{"compound": "Mg (0001)/Ge (111) interface", "method": "r2SCAN+rVV10 with HSE06 band edges", "remark": "this method failed a lab check: a barrier's change between two metals on one substrate", "Schottky barrier to the conduction band [eV]": 0.493, "Schottky barrier to the valence band [eV]": 0.178}
{"compound": "In2AsP (001)–Ir interface", "method": "r2SCAN with HSE06 band edges", "remark": "this method failed a lab check: a barrier's change between two contacts on one III–V crystal; this method failed a lab check: a barrier's change between two nitrides or other such compounds on Si or Ge", "Schottky barrier to the conduction band [eV]": 0.108, "Schottky barrier to the valence band [eV]": 0.643}
{"compound": "TiSi (210) on top of cubic C (100), coincidence cell 2", "method": "r2SCAN+rVV10", "d_min (film–substrate) [Å]": 1.96, "interface dipole [eV]": -1.20}
{"compound": "TmAu (110)/In2O3 (110) interface", "method": "r2SCAN+rVV10 with HSE06 band edges", "remark": "this method failed a lab check: a barrier's change between two metals on one substrate; 4f levels left out", "Schottky barrier to the conduction band [eV]": -0.377, "Schottky barrier to the valence band [eV]": 2.98}
{"compound": "Nb6Ga3N2", "space_group": "P-31m", "method": "r2SCAN", "magnetic moment per atom [Bohr magnetons per atom]": 0.00}
{"compound": "TaWCo6", "space_group": "P-6m2", "method": "PBEsol", "atomic volume [Å^3/atom]": 11.3}
{"compound": "Sc3GaO", "space_group": "Pm-3m", "system": "partner: Mg(0001)", "method": "r2SCAN", "r2SCAN work of adhesion to Mg(0001) [J/m²]": 1.86}
{"compound": "MgSe (100)/RbTmS2 (10-11) heterojunction", "method": "r2SCAN+rVV10 with HSE06 band edges", "remark": "4f levels left out", "band offset VBM(film) − VBM(substrate) [eV]": 0.869, "band offset CBM(film) − CBM(substrate) [eV]": 0.224}
{"compound": "Pbca PdS2(001) on R-3m NaScO2(0001)", "method": "r2SCAN+rVV10 with HSE06 band edges", "band offset VBM(film) − VBM(substrate) [eV]": -0.0833, "band offset CBM(film) − CBM(substrate) [eV]": -4.96}
{"compound": "GaP0.3125As0.6875/Mg0.25Zn0.75Se interface, strained to Ge (110)", "method": "HSE06 + spin-orbit coupling", "band offset VBM(first layer) − VBM(second layer) [eV]": 1.02, "calculated E_g(first layer) [eV]": 1.51, "calculated E_g(second layer) [eV]": 2.55}
{"compound": "rhombohedral BaCN2", "method": "r2SCAN", "magnetic moment per atom [Bohr magnetons per atom]": 0.00}
{"compound": "BaO (100)/PtO2 (110) heterojunction", "method": "r2SCAN+rVV10 with HSE06 band edges", "band offset VBM(film) − VBM(substrate) [eV]": 0.0586, "band offset CBM(film) − CBM(substrate) [eV]": 1.17}
{"compound": "Fm-3m PbF2(111) on R-3 SbI3(0001)", "method": "r2SCAN+rVV10", "ideal work of separation (W_sep) [J/m²]": 0.305, "d_min (film–substrate) [Å]": 3.58, "interface dipole [eV]": 0.160}
{"compound": "NaBr (100) on top of InP (100)", "method": "r2SCAN+rVV10", "ideal work of separation (W_sep) [J/m²]": 0.511, "d_min (film–substrate) [Å]": 2.94, "interface dipole [eV]": -1.03}
{"compound": "SrHCl (001) on top of Ag2ZnSiS4 (010)", "method": "r2SCAN+rVV10", "ideal work of separation (W_sep) [J/m²]": 0.284, "d_min (film–substrate) [Å]": 3.16, "interface dipole [eV]": 0.0668}
{"compound": "SrSe (100)/YNiSb (100) heterojunction", "method": "r2SCAN+rVV10 with HSE06 band edges", "band offset VBM(film) − VBM(substrate) [eV]": -2.57, "band offset CBM(film) − CBM(substrate) [eV]": -0.0358}
{"compound": "ScSe (100) on top of LiBr (100)", "method": "r2SCAN+rVV10", "remark": "this method failed a lab check: work of separation", "ideal work of separation (W_sep) [J/m²]": 0.695}
{"compound": "film of Pt3Sn (111) on ZrSiO4 (100)", "method": "r2SCAN+rVV10", "metal–substrate distance [Å]": 2.00}
{"compound": "Nb2C (100) on top of BaGeF6 (11-20), coincidence cell 2", "method": "r2SCAN+rVV10", "remark": "this method failed a lab check: work of separation", "ideal work of separation (W_sep) [J/m²]": 0.666}
{"compound": "Cd2SeTe (001)–Hf3Si2 interface", "method": "r2SCAN with HSE06 band edges", "remark": "this method failed a lab check: a barrier's change between two contacts on one III–V crystal; this method failed a lab check: a barrier's change between two nitrides or other such compounds on Si or Ge", "Schottky barrier to the conduction band [eV]": -0.229, "Schottky barrier to the valence band [eV]": 1.33}
{"compound": "ZrSi (010) on top of SrTiO3 (100)", "method": "r2SCAN+rVV10", "d_min (film–substrate) [Å]": 1.86, "interface dipole [eV]": 0.409}
{"compound": "P-3m1 MgCl2(0001) on R3m InGaZnO4(11-20)", "method": "r2SCAN+rVV10", "ideal work of separation (W_sep) [J/m²]": 0.252, "d_min (film–substrate) [Å]": 3.01, "interface dipole [eV]": -0.188}
{"compound": "Fm-3m NaCl(110) on Fm-3m ThO2(110)", "method": "r2SCAN+rVV10 with HSE06 band edges", "band offset VBM(film) − VBM(substrate) [eV]": 0.0586, "band offset CBM(film) − CBM(substrate) [eV]": 0.713}
{"compound": "BaF2 (111)/SnS2 (0001) heterojunction", "method": "r2SCAN+rVV10 with HSE06 band edges", "band offset VBM(film) − VBM(substrate) [eV]": -1.99, "band offset CBM(film) − CBM(substrate) [eV]": 4.56}